crystal & space group & system & method & remark & result \\
\hline
Al$_{2}$Lu & Fd-3m, #227 & Lu-site vacancy & PBEsol + transition-state theory with r2SCAN vibrations & the same calculation in r2SCAN missed its lab check on diffusion in compounds & log10(D$_{defect}$ / cm² s⁻¹) at 300 °C -10.3 \\
precursor complex in the gas-phase formation of Si(OCH$_{3}$)$_{2}$(CH$_{2}$CH$_{2}$CH$_{3}$)(OSi(OSiH$_{3}$)$_{3}$) and CH$_{3}$OH from Si(OCH$_{3}$)$_{3}$(CH$_{2}$CH$_{2}$CH$_{3}$) and Si(OH)(OSiH$_{3}$)$_{3}$ & - & singlet; second reactant: a molecular model of a lone silanol; surface modeled: silica & r2SCAN-D4//ωB97X-D3(BJ) & not checked against measurements & ΔH(298 K) relative to separated reactants -53.0 kJ/mol \\
the reaction CH2NH* → CH2N* + H* on Ir(111) & - & - & harmonic transition-state theory on r2SCAN+rVV10//rev-vdW-DF2 & the same calculation in rev-vdW-DF2 missed its lab check on barriers & base-10 logarithm of the forward reaction rate constant in s⁻¹ at 200 °C 2.0; base-10 logarithm of the forward reaction rate constant in s⁻¹ at 300 °C 4.1; base-10 logarithm of the forward reaction rate constant in s⁻¹ at 400 °C 5.5; log10 of the reverse rate constant in s⁻¹ at 300 °C, per site at unit coverages 1.8; log10 γ at 300 °C, γ = reaction probability per gas-surface collision 0.0 \\
gaseous AsH2(NH2) & - & - & PBE0-D3(BJ) & - & shortest As-H distance, centre to ligand 1.520 Å; upper end of the range of central As to ligand H distances 1.533 Å; d_As-N (central atom-ligand bond) 1.856 Å; IAO net atomic charge on the central arsenic atom 0.37 e; net atomic charge of the central arsenic atom by Bader partitioning 1.06 e \\
a-Si$_{3}$N$_{4}$ with 4.3 NH$_{2}$/nm² and 4.3 NH/nm² & - & MoO2Cl2 adsorbed on a full inhibitor layer of HCOOH (bound by HCOOH + NH2* → CHO2* + NH3; 4.3 per nm²), less one molecule per cell,, simulation cell cross-section 1.16 nm² & transition-state theory on rev-vdW-DF2//r2SCAN+rVV10 & not checked against measurements; one patch of a glass that a learned potential made; the slab has a lower form; with estimated vibrations & Arrhenius activation energy of molecular desorption at 400 °C 0.89 eV; log10 k$_{des}$ (k$_{des}$ in s⁻¹) for desorption of the intact molecule at 250 °C 8.3; log10 k$_{des}$ (k$_{des}$ in s⁻¹) for desorption of the intact molecule at 400 °C 10.2; log10 k$_{des}$ (k$_{des}$ in s⁻¹) for desorption of the intact molecule at 550 °C 11.4 \\
SiH$_{3}$F* → SiH$_{2}$F* + H* on Ni/Si-terminated NiSi(111) & - & - & r2SCAN+rVV10//rev-vdW-DF2 & the same calculation in rev-vdW-DF2 missed its lab check; no saddle was found on the path & activation energy along the proposed path, from the adsorbed reactant 0.10 eV; peak energy of the proposed reaction pathway with respect to the gaseous reactant -0.23 eV \\
TiN(111) with a complete O monolayer at the would-be N positions and 1/3 ML of H bound to O & - & F atom (bonded to Ti of the surface; accepting an H bond from O) of reacted ClF3 (split into Cl (on Ti), 2 × F (on Ti) and HF (with H from the slab, with no bond to the surface)), areal coverage of 1.08 per square nanometer & r2SCAN ΔSCF on r2SCAN+rVV10 geometries & its lab check passed, but had no case like this; an idealized termination; other products may be lower & F 1s core-level binding energy (CLBE, Fermi-level reference, aligned to one measured peak) 684.52 eV \\
amorphous HfO2 with 6.7 OH per nm² & - & reaction O-[C4H12NSi]* + HfCp2Cl2 → O-Hf(C5H5)2Cl* + [C4H12NSi]Cl (HfCp2Cl2 = dichlorobis(cyclopentadienyl)hafnium) at a full inhibitor layer of bis(dimethylamino)dimethylsilane (bound by SiMe2(NMe2)2 + H* → SiC4H12N* + C2H7N; 1.7 per nm²), less one molecule per cell,, 1.19 nm² cell, gas at 10 Pa & transition-state theory on ωB97M-V//r2SCAN+rVV10 & not checked against measurements; an unconfirmed saddle; one patch of a glass that a learned potential made; with estimated vibrations & log10(k/s⁻¹) from the adsorbed state at 250 °C -9.3 \\
CsCl-type RhAl(110) / about 10 Å of melt-quenched TiN / CsCl-type RhAl(110) junction & - & mean value from 3 small supercells, layers from the bottom up, close-packed rows in parallel & r²SCAN & this method missed its lab check; a learned potential made the glass & unrelaxed work of separation at the weakest rigid cut 2.73 J/m²; relaxed work of separation at the weakest rigid cut 2.07 J/m² \\
Hf-substitutional Nb in freestanding ML 1T-HfSe$_{2}$ & - & - & r2SCAN+rVV10+SOC & such values missed their lab check & (+/0) charge transition level above the VBM 0.08 eV; donor ionization energy (+/0) 0.70 eV; (+1/0) charge transition level relative to the vacuum level -5.63 eV; acceptor ionization energy (0/-) 0.55 eV; (0/-) charge transition level below the CBM 0.23 eV; (0/-1) charge transition level relative to the vacuum level -5.16 eV \\
non-crystalline In-Ga oxide of metal composition In:Ga = 1:1 & - & O atom (bonded to 2 In and 1 Ga; 2.68 Å from the defect) at an O vacancy holding two H (charge 0; as two H on metals; the missing O was bonded to 1 In and 2 Ga; nearest metals Ga at 1.8 Å, In at 2.1 Å, Ga at 2.9 Å, Ga at 3.0 Å and Ga at 3.3 Å) & r²SCAN & such values missed their lab check; a learned potential made the glass; includes a lasting rearrangement of the glass & ¹⁷O quadrupole coupling constant (C_Q) 4.33 MHz; asymmetry η$_{Q}$ of the quadrupole coupling tensor 0.23 \\
alpha-quartz O$_{2}$Si & P3$_{2}$21, #154 & defect pair of a substitutional As impurity at the Si site and a substitutional C impurity at the O site, charge 0, spin 1/2, about C1 symmetry, nucleus: Si with 4 O at 1.60 to 1.64 Å, 2.81 Å from the atom with the most spin & DD-PBE0 on HSE06 geometries & the isotropic part lacks core polarization & isotropic hyperfine constant a(²⁹Si) -43.0 MHz; anisotropic ²⁹Si hyperfine constant b (A∥ = a + 2b) -3.43 MHz \\
dissociation of gaseous Ru(CO)$_{3}$(NH$_{3}$) into Ru(CO)$_{3}$ and NH$_{3}$ & - & - & ωB97M-V//ωB97X-D3(BJ) & not checked against measurements & energy required to break the bond at T = 0 K 1.38 eV \\
WF$_{6}$ on hydroxylated hexagonal La$_{2}$O$_{3}$(0001) at 10.0 OH nm⁻² & - & 0.83 intact molecules per nm² & rev-vdW-DF2//r2SCAN+rVV10 & not checked against measurements; partly dissociated, with a bond stretched by over 18%; one of several forms of this termination; the surface is metastable, as it has a lower form; a bond of the surface opens & ΔE$_{ads}$ (negative means binding) -3.17 eV \\
gas-phase reaction SiH3(SH) → SiH3 + SH & - & - & r2SCAN-D4//PBE0-D3(BJ) & not checked against measurements & BDE at 298 K 351.3 kJ/mol \\
GaInO$_{4}$Zn & R3m, #160 & substitutional N impurity at the O site, uncharged defect, 1 unpaired electron, oxygen position with 3 Ga and 1 Zn in the first shell, ordered lattice & HSE & - & smallest eigenvalue of the on-site force-constant matrix of N 9.1 eV/Å²; N self-force constant in the principal direction of intermediate stiffness 19.9 eV/Å²; on-site force constant of N along the stiffest direction 19.9 eV/Å² \\
indium at the [1-10] tilt Σ11 (113) symmetric coincidence-site-lattice grain boundary in FCC Cu & - & most stable site, solute coverage of 1 atom per 0.85 nm² & r²SCAN & - & shortest In–Cu interatomic distance involving the solute 2.61 Å; Bader partial charge of the In impurity atom 0.42 e; indium solute atomic volume from Voronoi analysis 13.4 Å3 \\
gas-phase reaction Ta(CH3O)5 → TaO(CH3O)4 + CH3 & - & - & a collision-limit estimate on PBE0-D3(BJ) with Lindemann falloff & not checked against measurements & log10 of an upper bound on the rate constant in s⁻¹ at 300 °C, in 100 Pa of N$_{2}$ -13.6 \\
Rh–Ta pair (neutral atoms, isolated) & - & lowest state found, referenced to the free atoms & scalar-relativistic r2SCAN & not checked against measurements & interatomic potential at 0.8 Å 633.9 eV; interatomic potential at 0.9 Å 370.3 eV; interatomic potential at 1 Å 219.0 eV \\
non-polar orthorhombic Hf$_{0.5}$Zr$_{0.5}$O$_{2}$ (space group Pbcn) co-doped with 12.5 cat.% Al and 12.5 cat.% Ta & - & zero stress, one Hf$_{12}$Zr$_{12}$Al$_{4}$Ta$_{4}$O$_{64}$ special quasirandom structure (SQS) & r2SCAN+rVV10 & not checked against measurements & energy relative to the polar o-phase (Pca2_1) 7.3 meV per formula unit \\
the gas-phase reaction WF6 + HOSiH2OSiH2OH → W(OSiH2OSiH2OH)F5 + HF & - & path: proton relay through the neighboring OH; second reactant: a molecular model of a pair of neighbouring silanols; surface modeled: silica & transition-state theory with Eckart tunneling on ωB97M-V//ωB97X-D3(BJ) & not checked against measurements; the direct proton transfer may be lower & decadic logarithm of the reaction rate constant in cm³ per molecule per second at 100 °C in the high-pressure limit -24.1; decadic logarithm of the reaction rate constant in cm³ per molecule per second at 200 °C in the high-pressure limit -22.6; decadic logarithm of the reaction rate constant in cm³ per molecule per second at 300 °C in the high-pressure limit -21.6; decadic logarithm of the reaction rate constant in cm³ per molecule per second at 400 °C in the high-pressure limit -20.9 \\
F adsorbed on clean Al(110), coverage 8.9 nm⁻² & - & reaction F(g) → F(surface), 0.90 nm^2 surface supercell & r2SCAN+rVV10 & this method missed its lab check; a rebuilt layer, which a real surface needn't reach & avg. reaction energy, zero to current coverage -5.65 eV \\
bilayer-stepped 4H-SiC(000-1), otherwise H-saturated & - & reaction SiHCl3(g) → SiCl3* + H* (dissociative adsorption) at two neighbouring atoms of a step's edge (bare Si and bare Si), periodic surface cell, 2.62 nm² & transition-state theory on HSE06-D3(BJ)//r2SCAN+rVV10 & r2SCAN+rVV10 missed its lab check on barriers; a barrierless path may exist; a spin crossing wasn't calculated; a structure isn't fully relaxed; its electronic state is in doubt & log10 of the reaction rate per free site in s⁻¹ from the gas at 1 Torr and 1600 °C 4.3 \\
the reaction Ru(CH2CHCH2)(cod)* → Ru(cod)* + CH2CHCH2* on Ru(0001) & - & cod: 1,5-cyclooctadiene & rev-vdW-DF2 & this method missed its lab check; the saddle has no imaginary mode on a rigid slab & activation barrier relative to the adsorbed reactant 0.23 eV \\
Ni_Si in NbSi$_{2}$(10-12) (Si-terminated, top-plane site) & - & structural relaxation displaces nickel from the site & r2SCAN+rVV10 on rescaled rev-vdW-DF2 geometries & the same calculation in rev-vdW-DF2 missed its lab check on pure metals & substitution energy relative to bulk Si and ferromagnetic bulk Ni 1.20 eV; energy change on moving the impurity to this site from an equivalent site 4.1 Å below the surface -0.24 eV \\
amorphous In-Ga oxide (In:Ga = 1:2) & - & Ga atom (bonded to 4 O; to 5 O without the defect; 2.62 Å from the defect) at interstitial H (charge -1; as a hydroxyl; nearest metals Ga at 2.3 Å, Ga at 2.6 Å, Ga at 2.7 Å, In at 2.8 Å and Ga at 3.1 Å) & HSE06 on r2SCAN geometries & such values missed their lab check; a learned potential made the glass; metals trap two of the electrons, and in HSE06 such forms are almost never as stable as charge +1; includes a lasting rearrangement of the glass & ⁷¹Ga C_Q 34.6 MHz \\
amorphous Ga-Zn oxide (Ga:Zn = 5:1) & - & Ga atom (neighbours O at 1.81, 1.90 and 1.94 Å; nearest metal Ga at 3.06 Å; 1.97 Å from the defect) with the most spin in its sphere at an O vacancy (charge +1; the missing O was bonded to 3 Ga; nearest metals Ga at 1.6 Å, Ga at 2.0 Å, Ga at 2.1 Å, Zn at 3.1 Å and Ga at 3.1 Å) & r²SCAN & a learned potential made the glass; this form is never the stable one in HSE06 & local s spin magnetization inside the PAW sphere 0.163 electrons; p-orbital spin population in the atom's PAW sphere 0.121 electrons; d contribution to the atomic spin moment inside the PAW sphere -0.001 electrons \\
amorphous mixed oxide of indium, gallium and zinc in the atomic proportions 10:1:1 & - & O atom (neighbours In at 2.15 Å (which has 3 O), In at 2.17 Å (5 O), In at 2.19 Å (5 O), In at 2.37 Å (6 O); 2.45 Å from the defect) at an O vacancy (charge 0; the missing O was bonded to 3 In; nearest metals In at 1.5 Å, In at 1.9 Å, In at 2.6 Å, In at 3.0 Å and In at 3.5 Å) & r2SCAN with half a core hole & such values missed their lab check; a learned potential made the glass & E$_{onset}$(with defect) − E$_{onset}$(without defect) for the same atom's O K-edge absorption -0.31 eV; O K-edge XAS spectral centroid relative to that of the same atom in the absence of the defect -0.74 eV \\
gas-phase reaction SbMe2(SiMe3) → SbMe2 + SiMe3 & - & - & a collision-limit estimate on CCSD(T)//PBE0-D3(BJ) & not checked against measurements & upper-limit estimate of log10(k$_{∞}$ / s⁻¹) at T = 200 °C -9.4; upper-limit estimate of log10(k$_{∞}$ / s⁻¹) at T = 300 °C -4.5; upper-limit estimate of log10(k$_{∞}$ / s⁻¹) at T = 400 °C -1.1 \\
ion-pair production in the gas phase (e + RuF(CO)$_{3}$ → CO⁺ + RuF(CO)$_{2}$⁻ + e) & - & - & ωB97M-V//ωB97X-D3(BJ) & not checked against measurements; unsure, as CCSD(T) disagrees & thermochemical reaction threshold ΔE(0 K) 12.89 eV \\
gaseous TiF4(NH3) & - & name: amminetetrafluorotitanium & ωB97M-V//ωB97X-D3(BJ) & - & adiabatic minus vertical energy of the cation (relaxed cation is a loose complex of fragments) -2.27 eV; anion relaxation energy (E$_{relaxed}$ − E$_{neutral}$ geometry) -0.92 eV \\
CH$_{3}$CH$_{2}$CHC* on Rh(111) & - & - & RPBE//rev-vdW-DF2 & the same calculation in rev-vdW-DF2 missed its lab check & E$_{f}$ (vs. CH$_{4}$(g), H$_{2}$(g)) 3.87 eV \\